DFT results

amorphous InGaZnO4, O atom (neighbours Ga at 1.83 Å (which has 4 O), Zn at 1.89 Å (4 O), Zn at 2.05 Å (5 O)), defect-free, quenched sample 6, 1 eV broadening, energy scale calibrated to ZnO's measured peak | r2SCAN with a full core hole (remark: such values missed their lab check; a learned potential made the glass) | rising-edge energy at 0.25 Mb in the O K-edge absorption spectrum: 532.18 eV | O K-edge XAS intensity-weighted average energy (IWAE, 528–548 eV): 538.65 eV | O K-edge XAS peak position (1st of 2 peaks): 535.1 eV | O K-edge absorption peak energy (2nd of 2 peaks): 537.5 eV